1. Bi2CaF8, film, in (100) orientation,, thickness: approx. 8 Å, indexing: ordered cell, substitution: Br for outermost F: GGA-PBEsol (remark: doubtful) WF 4.23 eV
2. GaFe2Ti3 [#123], (101) slab, d_slab = 8.3 Å: r²SCAN WF 3.76 eV
3. CuRuNb [#107], (110) slab, d_slab = 11.4 Å: LDA WF 4.66 eV
4. La3Fe2N3P2 [I4/mmm], (100) surface, 7.5 Å film: LDA WF 3.06 eV
5. BiSnAu [#156], (11-20) slab, d_slab = 6.3 Å: r²SCAN WF 4.36 eV
6. ZnPt2Ge2, film, in (11-20) orientation,, with a thickness of about 9 Å, orientation given in the ordered crystal's own axes: r²SCAN WF 4.55 eV
7. RhRuCaAs2 [#119], (100) slab, d_slab = 4.1 Å: MS-B86bl WF 4.40 eV
8. AgAl3 [P4/nmm], (100) surface, 8.6 Å film: r²SCAN+D4 WF 4.06 eV